Computed values

* reaction Rh(hfac)(CO)2* → Rh(CO)2* + hfac* on Rh(111) precovered with 5.7 NH per nm², 1.57 nm² cell, hfac: hexafluoroacetylacetonate: harmonic transition-state theory on r2SCAN+rVV10//rev-vdW-DF2 (remark: the same calculation in rev-vdW-DF2 missed its lab check on clean surfaces' barriers; the barrier may be too high, as the path starts above the reactants' lowest state; the slab's lower magnetic state isn't used; may be too fast, as any rise to the separated fragments isn't counted) log10 of the forward rate constant in s⁻¹ (200 °C) -11.3, log10 of the forward rate constant in s⁻¹ (300 °C) -7.0, log10 of the forward rate constant in s⁻¹ (400 °C) -3.9, log10 of the reaction probability per collision from the gas (300 °C, if the layer doesn't block it) 0.0